Task: estimate the r2SCAN result for LaPtGa₂Al₄ (No. 123).
Answer: mean Bader basin volume (La) 22.8 Å³, mean Bader basin volume (Pt) 39.4 Å³, mean Bader basin volume (Ga) 26.7 Å³ and mean Bader basin volume (Al) 8.9 Å³